Within vdW-DF-cx, a Re dopant on a P site (Re_P) in CuPN2 in No. 122 (1 in 10) (remark: doubtful: it includes the strain energy of another functional's geometry) is found to have a substitutional energy of 2.82 eV.
Within r2SCAN+SOC, a Zr dopant on an Y site (Zr_Y) (site 1 of 2) in Y6PAs5 in No. 12 (1 in 18) (remark: doubtful: it includes the strain energy of another functional's geometry) is found to have a substitutional energy of 1.02 eV.
Within PET-MAD-S 1.6 (machine-learned potential), a Hg dopant on a Ga site (Hg_Ga) (5-fold site) in Y3Au7Ga4 in No. 2 (1 in 8) is found to have a substitutional energy of 1.01 eV.
W substituting for Mo (next to 5 Se and 1 Te) in NbMo3Se7Te in P1 (1 in 6) was studied in rVV10, where its substitutional energy equals 0.43 eV.
Within DFT (LDA), a Ga dopant on an Al site (Ga_Al) in ZrCuAl2 in No. 123 (1 in 16) (remark: doubtful: it includes the strain energy of another functional's geometry) is found to have a substitutional energy of -0.10 eV.
A Bi dopant on a S site (Bi_S) (next to 4 Cd) in Cd5HgS6 in No. 3 (1 in 12) was studied in PET-OMat-S (machine-learned potential), where its substitutional energy equals 2.75 eV.
Within DFT (LDA), a Ga dopant on a Sn site (Ga_Sn) (next to 3 S and 3 Se) in Sn2GeS2Se4 in No. 156 (1 in 8) is found to have a substitutional energy of 0.41 eV.
Within HSE06+D3(BJ), a Ga dopant on a Sn site (Ga_Sn) (site 3 of 3) in NbSn3S7Se in No. 156 (1 in 9) is found to have a substitutional energy of 0.82 eV.